Computed values

DFT-r2SCAN gives AlGa2Fe [P4_2/mnm] a mass density of 5.98 g/cm^3, an E_compound − E_competing phases of 34 meV atom⁻¹ and a cohesive energy of 3.60 eV atom⁻¹. linear response in LDA predicts that rock-salt InP [Fm-3m] has a maximum Stoner product Iχ_0 of 0.38. HSEsol gives chalcopyrite CdSiAs2 [I-42d] a magnetization M of 0.00 μ_B/atom. DFT-r2SCAN gives Ac4IrCSeI [P3m1] a magnetization M of 0.00 μ_B/atom. DFT-r2SCAN predicts that Dy2O2Se [P-3m1] has a mean atomic volume of 17.2 Å³ per atom. r2SCAN+rVV10 gives SnGaCsS4 [P2/c] a K_0 of 28 GPa. DFT-HSE06 predicts that Si3B2C6 [R-3c] has a mean atomic volume of 9.9 Å³ per atom. strained cells' stresses (r2SCAN) predicts that SnCaN2 [Fd-3m] (temperature: 600, bands: hse06, carriers: holes, doping: 19) has a longitudinal elastic modulus (AMSET input) of 297 GPa. DFT-r2SCAN predicts that Sn4PrLa3O14 [R-3m] (remark: 4f moments left out) has a magnetization M of 0.00 μ_B/atom. DFT-PBEsol gives Nb4ScC4N [I4/mmm] a rigidity modulus of 207 GPa and an E of 503 GPa. DFT-r2SCAN gives BeNbB [P6_3/mmc] a heat of formation of -0.70 eV atom⁻¹. In the lab, FeSi2 (Cmce) shows an electronic permittivity of 27.6 (298 K). DFT-r2SCAN predicts that FeSi2 [Cmce] has an electronic contribution to the dielectric constant from r2SCAN of 21.00.